## Re at the Σ9 (114)[1-10] symmetric tilt grain boundary in bcc Mo, one solute atom per 0.84 nm²
r2SCAN results
remark: not checked against measurements
surface segregation energy from a substitutional site in bulk Mo, solute left at its as-cleaved site (negative if bound): 0.16 eV